formula & symmetry & system & theory & energy of substitution [eV] \\
\hline
orthorhombic NbW$_{6}$Mo & Cmmm & Cr incorporated on the W sublattice (site 2 of 3), substituted fraction x = 1/24 & HSE06 hybrid DFT & 1.41 \\